DFT results

Compound  Space group  System  Functional  Density of states within about 0.4 eV of the Fermi level [states/eV per atom]
HfZr2Mg3  I4/mmm, tetragonal  (110)-plane biaxial strain: -3%  rMS-RPBEl  0.720
Ta3Nb3W4Mo4  Amm2  Amm2 order with 67% unlike pairs  HSE  0.530